Relaxed structures from a DFT study of N on O's site next to N on O's site in TiO2 (I41/amd)

They can include metastable forms, forms that only their symmetry keeps from distorting, and reference structures, such as a clean host or a free molecule. Many lattices were held, and may come from another functional. Learned potentials proposed many of the starting structures, and made any amorphous part.

A supercell with the defect (2 N, 106 O and 54 Ti atoms, charge -1, net moment 1 μB), relaxed in HSE06:
162
Lattice="-3.7775 7.5551 9.5809 -7.5551 3.7775 -9.5809 -13.2214 -1.8888 4.7904" pbc="T T T"
O -15.106 2.836 -6.405
O -11.332 2.831 -6.412
O -7.558 2.829 -6.408
Ti -13.223 2.833 -5.991
Ti -9.444 2.833 -5.992
Ti -5.663 2.849 -5.987
O -13.217 4.721 -5.576
O -9.448 4.718 -5.58
O -13.234 2.83 -4.016
O -9.463 2.826 -4.021
O -5.663 2.844 -4.002
O -17.008 2.853 -3.997
O -9.452 6.609 -4.015
Ti -16.999 4.725 -3.594
Ti -13.219 4.722 -3.602
Ti -9.438 4.713 -3.595
O -15.12 4.73 -3.175
O -11.359 4.728 -3.195
O -7.577 4.704 -3.2
O -16.999 0.946 -1.608
O -13.223 0.934 -1.621
O -9.448 0.937 -1.62
O -5.664 0.925 -1.619
O -1.891 0.954 -1.615
O -20.781 4.723 -1.613
O -17.002 4.722 -1.61
O -13.233 4.719 -1.622
O -9.5 4.685 -1.642
O -13.221 8.498 -1.619
O -9.448 8.508 -1.623
N -5.673 4.731 -1.523
Ti -15.118 0.946 -1.201
Ti -11.337 0.939 -1.2
Ti -7.555 0.949 -1.195
Ti -3.784 0.943 -1.2
Ti -18.889 4.716 -1.198
Ti -15.116 4.721 -1.203
Ti -11.348 4.722 -1.205
Ti -7.603 4.764 -1.162
Ti -11.328 8.498 -1.203
O -18.892 2.835 -0.803
O -15.108 2.832 -0.785
O -11.351 2.825 -0.78
O -7.537 2.787 -0.762
O -3.801 2.837 -0.783
O -18.886 6.605 -0.779
O -15.109 6.611 -0.783
O -11.335 6.611 -0.784
N -7.49 6.601 -0.809
O -11.335 10.39 -0.781
O -15.104 0.944 0.777
O -11.331 0.935 0.776
O -7.556 0.916 0.792
O -3.779 0.944 0.776
O -18.889 4.714 0.788
O -15.102 4.721 0.775
O -11.318 4.721 0.774
O -7.627 4.691 0.82
O -15.107 8.498 0.777
O -11.329 8.501 0.775
Ti -7.545 6.606 1.111
Ti -18.905 2.837 1.214
Ti -15.114 2.831 1.195
Ti -11.333 2.828 1.19
Ti -7.56 2.824 1.188
Ti -3.781 2.834 1.204
Ti -22.654 6.608 1.198
Ti -18.888 6.614 1.193
Ti -15.103 6.605 1.198
Ti -11.314 6.608 1.199
Ti -15.108 10.384 1.194
Ti -11.33 10.386 1.198
O -16.982 2.83 1.617
O -13.204 2.832 1.606
O -9.445 2.798 1.619
O -5.666 2.841 1.614
O -20.775 6.616 1.597
O -16.992 6.603 1.608
O -13.216 6.61 1.612
O -9.44 6.628 1.619
O -13.221 10.387 1.61
O -11.336 -0.938 3.174
O -15.069 2.834 3.162
O -11.325 2.839 3.174
O -7.552 2.827 3.182
O -3.779 2.831 3.172
O -18.873 6.647 3.164
O -15.107 6.601 3.17
O -11.33 6.609 3.169
O -7.552 6.616 3.222
Ti -9.445 -0.956 3.599
Ti -13.222 -0.942 3.594
Ti -16.958 2.84 3.616
Ti -13.203 2.837 3.591
Ti -9.439 2.83 3.593
Ti -5.676 2.838 3.592
Ti -1.891 2.83 3.594
Ti -20.766 6.564 3.595
Ti -16.999 6.615 3.584
Ti -13.207 6.61 3.584
Ti -9.414 6.615 3.583
Ti -5.704 6.612 3.589
O -13.211 0.945 4.015
O -9.444 0.953 4.018
O -17.02 4.72 4.005
O -13.209 4.723 4.012
O -9.44 4.726 4.009
O -5.659 4.723 4.011
O -20.773 8.537 4.027
O -16.984 8.499 4.008
O -13.22 8.495 4.006
O -9.448 8.507 4.016
O -13.221 -0.944 5.57
O -16.941 2.835 5.594
O -13.228 2.835 5.571
O -9.448 2.843 5.571
O -5.681 2.836 5.565
O -20.791 6.636 5.581
O -17.005 6.61 5.565
O -13.217 6.612 5.568
O -9.448 6.616 5.573
O -5.666 6.612 5.575
Ti -13.223 0.945 5.99
Ti -17.005 4.721 6.002
Ti -13.221 4.723 5.99
Ti -9.444 4.725 5.982
Ti -5.661 4.725 5.987
Ti -20.779 8.503 5.975
Ti -17.001 8.496 5.987
Ti -13.221 8.494 5.986
Ti -9.446 8.497 5.98
O -15.109 0.93 6.406
O -11.339 0.956 6.412
O -18.889 4.708 6.41
O -15.106 4.742 6.404
O -11.333 4.726 6.405
O -7.556 4.728 6.405
O -3.78 4.718 6.403
O -22.668 8.511 6.411
O -18.89 8.506 6.405
O -15.113 8.497 6.403
O -11.334 8.509 6.405
O -7.554 8.504 6.404
O -16.997 4.726 7.96
O -13.221 4.712 7.964
O -9.443 4.718 7.964
Ti -15.121 4.719 8.379
Ti -11.334 4.723 8.382
Ti -7.557 4.718 8.378
O -15.112 2.832 8.797
O -18.884 6.612 8.803
O -15.108 6.606 8.801
O -11.336 6.597 8.803
O -7.551 6.61 8.799
O -15.119 4.72 10.358
O -11.326 4.714 10.359
Ti -18.885 6.609 10.777
Ti -15.107 6.606 10.78
Ti -11.333 6.607 10.779
O -17 6.609 11.198
O -13.224 6.596 11.2
O -9.441 6.601 11.195
